Calculations on subsurface interstitial O under the Rh(110) surface (1.6 O atoms/nm², most stable site up to 2.15 Å deep) with rev-vdW-DF2 (remark: this method missed its lab check on pure metals) yield an absorption energy (O taken from gaseous H2O minus H2, negative if exothermic) of 3.20 eV and an energy relative to O on the surface of 3.09 eV.

With BEEF-vdW on rescaled rev-vdW-DF2 geometries, we obtain for subsurface interstitial H under the Ir(111) surface (1.7 H atoms/nm², most stable site 2.15 to 4.3 Å deep) (remark: the same calculation in rev-vdW-DF2 missed its lab check on pure metals) an absorption energy (H taken from gaseous ½ H2, negative if exothermic) of 1.17 eV and an energy relative to H on the surface of 1.49 eV.